Computed values

Crystal & System & Functional & Remark & Energy cost of removal at the easiest site found, with any ligands abstracted from the surface [eV] \\
\hline
initially bare Si(100), with buckled dimers (p(2×2)), after adsorbing 10.2 S per nm² & removal of one surface atom as Si(g), 1.18 nm² cell & HSE06//r²SCAN+rVV10 & not checked against measurements; a rebuilt layer, which a real surface needn't reach; an upper bound & 5.95 \\